Computed values

formula, symmetry, method, result
Ta2FeNi9, "P4/mmm, no. 123", DFT (r2SCAN), Fermi-level density of states g(E_F) in the presence of SOC 0.72 per eV per atom; cohesive energy with SOC 5.26 eV/atom
TaNbC, "Pnma, no. 62", DFT (r2SCAN), Fermi-level density of states g(E_F) in the presence of SOC 0.18 per eV per atom; cohesive energy with SOC 7.79 eV/atom
KBaPb4, "F-43m, no. 216", DFT (r2SCAN), Fermi-level density of states g(E_F) in the presence of SOC 0.59 per eV per atom
SmCuSn, "P63/mmc, no. 194", DFT (r2SCAN), Fermi-level density of states g(E_F) in the presence of SOC 0.26 per eV per atom
Mn2Cu3Au4, "C2/m, no. 12", DFT (r2SCAN), Fermi-level density of states g(E_F) in the presence of SOC 0.29 per eV per atom
YScPtCu, "Amm2, no. 38", DFT (r2SCAN), Fermi-level density of states g(E_F) in the presence of SOC 0.65 per eV per atom; cohesive energy with SOC 5.06 eV/atom
BaMgIn2Sn, "Imm2, no. 44", DFT (r2SCAN), Fermi-level density of states g(E_F) in the presence of SOC 0.25 per eV per atom
TaGeSi, "P3212, no. 153", DFT (r2SCAN), Fermi-level density of states g(E_F) in the presence of SOC 0.38 per eV per atom
Zr4SnC2Se, "P-6m2, no. 187", DFT (r2SCAN), Fermi-level density of states g(E_F) in the presence of SOC 0.37 per eV per atom
Ir4PdAl5, "P4/mmm, no. 123", DFT (r2SCAN), Fermi-level density of states g(E_F) in the presence of SOC 0.14 per eV per atom
ordered Hf0.5Zr0.5AsTe, "Imm2, no. 44", DFT (r2SCAN), Fermi-level density of states g(E_F) in the presence of SOC 0.08 per eV per atom
Ba4Ir3O10, "Cmce, no. 64", DFT (r2SCAN), Fermi-level density of states g(E_F) in the presence of SOC 0.32 per eV per atom
La3Ta2P2N4, "I4/mmm, no. 139", DFT (r2SCAN), Fermi-level density of states g(E_F) in the presence of SOC 0.16 per eV per atom; cohesive energy with SOC 6.32 eV/atom
Sc6Bi2Sb3Te, "C2/m, no. 12", r²SCAN+rVV10, Fermi-level density of states g(E_F) in the presence of SOC 0.25 per eV per atom
TiNiPtIn, "F-43m, no. 216", DFT (r2SCAN), Fermi-level density of states g(E_F) in the presence of SOC 0.81 per eV per atom
La2CeNpN4, P2/m, DFT (r2SCAN), Fermi-level density of states g(E_F) in the presence of SOC 0.50 per eV per atom
Pa2CHTe2, "Ibam, no. 72", DFT (r2SCAN), Fermi-level density of states g(E_F) in the presence of SOC 0.65 per eV per atom
Ho5Pt3, "P63/mcm, no. 193", DFT (r2SCAN), Fermi-level density of states g(E_F) in the presence of SOC 0.79 per eV per atom
MnRhCuSn, "F-43m, no. 216", DFT (r2SCAN), Fermi-level density of states g(E_F) in the presence of SOC 0.44 per eV per atom
NiPt3, P4/mmm, DFT (r2SCAN), Fermi-level density of states g(E_F) in the presence of SOC 0.79 per eV per atom; cohesive energy with SOC 5.09 eV/atom
TaPt6Ag, "P4/mmm, no. 123", DFT (r2SCAN), Fermi-level density of states g(E_F) in the presence of SOC 0.73 per eV per atom
SrIrIn2, "Cmcm, no. 63", DFT (r2SCAN), Fermi-level density of states g(E_F) in the presence of SOC 0.51 per eV per atom
U, Cmcm, DFT (r2SCAN), Fermi-level density of states g(E_F) in the presence of SOC 1.96 per eV per atom
Mg8PtSi2, "C2/m, no. 12", DFT (r2SCAN), Fermi-level density of states g(E_F) in the presence of SOC 0.21 per eV per atom; cohesive energy with SOC 2.80 eV/atom